{"formula": "PdRb2H6", "sg": "Fm-3m, #225", "case": "-0.8% [110] uniaxial strain", "xc": "LDA", "volume [Å³ per atom]": 15.6}
{"formula": "MgLaScIn", "sg": "Imm2", "xc": "PBEsol", "volume [Å³ per atom]": 25.6}
{"formula": "Mg2HfTiAg8", "sg": "Immm", "xc": "r²SCAN", "volume [Å³ per atom]": 17.5}
{"formula": "Ga3CuP2Te2", "sg": "P-4m2, #115", "xc": "PET-MAD-S 1.6 (machine-learned potential)", "volume [Å³ per atom]": 23.6}
{"formula": "In3BN2P2", "sg": "P-4m2, #115", "case": "(001)-plane biaxial strain: +0.75%", "xc": "HISS+SOC", "volume [Å³ per atom]": 16.5}
{"formula": "ScAuO3", "sg": "Cmmm", "xc": "PBEsol", "volume [Å³ per atom]": 12.7}
{"formula": "TiZrHfN3", "sg": "P-6m2, #187", "xc": "r²SCAN", "volume [Å³ per atom]": 11.1}
{"formula": "Pt2CoHf", "sg": "P4/mmm, #123", "xc": "HSE06", "remark": "doubtful", "volume [Å³ per atom]": 15.3}
{"formula": "GaNbHf2", "sg": "P4/mmm, #123", "xc": "PET-OMAD-S (machine-learned potential)", "volume [Å³ per atom]": 18.7}
{"formula": "PtCs2Cl2Br2", "sg": "Pmm2, #25", "xc": "r²SCAN", "volume [Å³ per atom]": 39.8}
{"formula": "CoAgP", "sg": "F-43m, #216", "xc": "r²SCAN", "volume [Å³ per atom]": 15.3}
{"formula": "ScSeCl", "sg": "Pmmn", "xc": "HSE06+D3", "volume [Å³ per atom]": 25.4}
{"formula": "In5ZnY", "sg": "P4/mmm, #123", "xc": "optB88-vdW", "volume [Å³ per atom]": 25.0}
{"formula": "CdNi6Ta", "sg": "P4/mmm, #123", "xc": "N12", "volume [Å³ per atom]": 12.2}
{"formula": "Sn4CGe3", "sg": "Amm2, #38", "xc": "PBEsol", "volume [Å³ per atom]": 25.3}
{"formula": "ZnO2", "sg": "Pa-3", "xc": "PBEsol", "volume [Å³ per atom]": 9.7}